Formula & Space group & Theory & Result \\
\hline
CsCrF6 & No. 148 & r2SCAN+rVV10 & crystal density 3.91 g/cc; E_hull (compound itself excluded from the hull) -67 meV atom⁻¹; cohesive energy 3.98 eV/atom \\
CaAuCl3 & P2/m & r2SCAN+rVV10 & crystal density 3.99 g/cc; E_hull (compound itself excluded from the hull) 119 meV atom⁻¹; cohesive energy 3.68 eV/atom \\
NaPdTl2 & Fm-3m & r2SCAN & crystal density 10.49 g/cc; E_hull (compound itself excluded from the hull) 43 meV atom⁻¹; cohesive energy 2.51 eV/atom; total DOS at the Fermi energy 0.34 per eV per atom \\
MgMoF6 & No. 148 & r2SCAN+U & crystal density 3.66 g/cc; E_hull (compound itself excluded from the hull) -35 meV atom⁻¹ \\